Crystal; Space group; Case; Theory; Remark; Result; lab value
zinc-blende gallium antimonide; -; Be(Ga)-V(Sb) associate, lowest formation energy configuration for each q; DD-r2SCAN; "one charge would lose its carrier to a band; not checked against measurements"; "(+2/0) CTL above the VBM -0.02 eV; pressure coefficient of ε(+2/0) − EV -129 meV/GPa; rate of change with pressure of EC − ET for the (+2/0) level 274 meV/GPa"; -
stibnite antimony trisulfide; Pnma, No. 62; point defect Ge(S), at the 4c position, 3 × Sb at ⟨d⟩ = 2.75 Å; r2SCAN+rVV10 with HSE06 band edges; -; "(+4/+2) CTL above the VBM 0.68 eV; (+4/+2) CTL below the CBM 1.14 eV; (+2/0) CTL above the VBM 0.95 eV; (+2/0) CTL below the CBM 0.88 eV; (0/-2) CTL above the VBM 1.25 eV; (0/-2) CTL below the CBM 0.58 eV"; -
luzonite Ga3AlAs4; P-43m; interstitial W, an ordered alloy; G0W0 from r2SCAN + r2SCAN relaxation energies; "a lower state may be missing; spin-orbit coupling matters here, and is left out; less sure for a partly filled d or f shell; not converged with the cell's size; not checked against measurements"; (+1/0) CTL above the VBM 0.95 eV; -
monoclinic hafnium oxide; P21/c, No. 14; Nb(Hf)-Sn(Hf) associate, lowest formation energy configuration for each q; DD-r2SCAN; "its two charges lie on unlike sites or axes; not checked against measurements"; "(+1/0) CTL above the VBM 4.18 eV; pressure coefficient of ε(+1/0) − EV 16 meV/GPa; rate of change with pressure of EC − ET for the (+1/0) level -8 meV/GPa"; -
α-quartz silica; -; As(Si)-S(O) associate, lowest formation energy configuration for each q; DD-r2SCAN; not checked against measurements; "(0/-1) CTL above the VBM 6.17 eV; pressure coefficient of ε(0/-1) − EV 14 meV/GPa; rate of change with pressure of EC − ET for the (0/-1) level 115 meV/GPa"; -
normal spinel magnesium aluminate; -; point defect Gd(Al); r2SCAN with HSE06 band edges + a polaron self-interaction correction; "the host's gap may be too narrow; 4f levels left out"; "(+1/0) CTL above the VBM 0.85 eV; (+1/0) CTL below the CBM 6.33 eV"; -
zinc-blende cadmium telluride; F-43m, No. 216; point defect Ge(Cd), net spin moment: 1 μB for charge +1, 0 μB for charge 0; r2SCAN; this method missed its lab check; "(+1/0) CTL above the VBM 0.51 eV; (+1/0) CTL below the CBM 0.66 eV"; CdTe (F-43m): defect level below the conduction band = 0.95 eV (for Ge, deep donor, Cd site)
c-boron nitride; -; point defect Li(B); r2SCAN with HSE06 band edges; "may be too deep; the host's gap may be too narrow"; "(+1/0) CTL above the VBM 0.73 eV; (+1/0) CTL below the CBM 5.06 eV"; -
argutite (germanium dioxide); -; point defect Hg(Ge), net spin moment: 0 μB for charge +2, 1 μB for charge +1; DD-r2SCAN; -; "(+2/+1) CTL above the VBM 0.47 eV; (+2/+1) CTL below the CBM 4.53 eV"; -
monoclinic zirconia; P21/c, No. 14; Mg(Zr)-Ti(Zr) associate, lowest formation energy configuration for each q; DD-r2SCAN; not checked against measurements; "(0/-2) CTL above the VBM 1.67 eV; pressure coefficient of ε(0/-2) − EV 8 meV/GPa; rate of change with pressure of EC − ET for the (0/-2) level -6 meV/GPa"; -
rhombohedral barium titanate; -; point defect Y(Ba); HSE06; "not converged with the cell's size; the host's gap is unsure; this method missed its lab check"; "(+1/0) CTL above the VBM 3.57 eV; (+1/0) CTL below the CBM 0.59 eV"; -
oxygen interstitial (O_i) in amorphous Ga-Zn oxide with Ga:Zn = 2:1; -; at a site where it rests at charge 0 as a peroxide ion, with O bonded to Ga at 1.90 Å, and O bonded to Zn at 2.05 Å, Zn at 2.08 Å, Ga at 2.19 Å; r2SCAN; "a learned potential made the glass; not checked against measurements, and a related check on crystals missed; one site in one model; includes a lasting rearrangement of the glass"; (0/-2) CTL above the VBM 0.89 eV; -